DFT results

Crystal & Space group & Case & Method & Remark & Result \\
\hline
wurtzite aluminum nitride & P6$_{3}$mc, no. 186 & Zr$_\text{Al}$-H$_\text{i}$, q = +1, S = 1/2, approximate Cs symmetry & r2SCAN on HSE06 geometries & this charge is never the stable one & net unpaired spin on all aluminum atoms combined 0.06 electrons; net unpaired spin on all hydrogen atoms combined 0.48 electrons; net unpaired spin on all nitrogen atoms combined 0.44 electrons; net unpaired spin on all zirconium atoms combined 0.02 electrons \\
α-aluminum oxide & - & Cl$_\text{O}$-Si$_\text{Al}$, spin-1/2 center with charge +1 and roughly C1 symmetry & HSE & this charge is never the stable one & net unpaired spin on all aluminum atoms combined 0.04 electrons; net unpaired spin on all chlorine atoms combined 0.11 electrons; net unpaired spin on all oxygen atoms combined 0.34 electrons; net unpaired spin on all silicon atoms combined 0.52 electrons \\
α-quartz SiO2 & P3221 & Al on Si's site next to interstitial Li, charge +1, spin 1/2, about C1 symmetry & PBEsol on HSE06 geometries & HSE06, which gave the structure, may spread the hole too far & net unpaired spin on all aluminum atoms combined -0.01 electrons; net unpaired spin on all lithium atoms combined 0.00 electrons; net unpaired spin on all oxygen atoms combined 1.02 electrons; net unpaired spin on all silicon atoms combined -0.01 electrons \\
hafnon (hafnium silicate) & - & Al$_\text{Si}$-P$_\text{Si}$, q = +1, S = 1/2, approximate Cs symmetry & PBEsol on HSE06 geometries & - & net unpaired spin on all aluminum atoms combined -0.01 electrons; net unpaired spin on all hafnium atoms combined -0.03 electrons; net unpaired spin on all oxygen atoms combined 1.04 electrons; net unpaired spin on all phosphorus atoms combined 0.00 electrons; net unpaired spin on all silicon atoms combined -0.01 electrons \\
4H-silicon carbide & - & Al$_\text{Si}$-Cl$_\text{C}$, 4H phase, S = 1/2 center at the C h site and Si k site, net charge -1 e, local symmetry close to C1 & DD-PBE0 on HSE06 geometries & - & net unpaired spin on all aluminum atoms combined 0.00 electrons; net unpaired spin on all carbon atoms combined 0.30 electrons; net unpaired spin on all chlorine atoms combined 0.02 electrons; net unpaired spin on all silicon atoms combined 0.69 electrons \\
beta-gallium(III) oxide & - & Al$_\text{Ga}$-Li$_\text{Ga}$, charge 0, spin 1, on the Ga site with 4 O at a mean 1.84 Å and the Ga site with 6 O at a mean 2.00 Å, about C1 symmetry & r2SCAN on HSE06 geometries & - & net unpaired spin on all aluminum atoms combined -0.01 electrons; net unpaired spin on all gallium atoms combined -0.04 electrons; net unpaired spin on all lithium atoms combined -0.01 electrons; net unpaired spin on all oxygen atoms combined 2.06 electrons \\